Calculated properties

At the DD-r2SCAN level, Rh on Hf's site in monoclinic HfO2 [P21/c] (net spin 1 μB at charge -4 and 0 μB at charge -5) (remark: one charge is never the lowest (negative U)) shows a mass-weighted displacement ΔQ between the charge states (-4/-5) of 4.64 amu^½ Å and a largest displacement of an atom between the charge states (-4/-5) of 0.38 Å.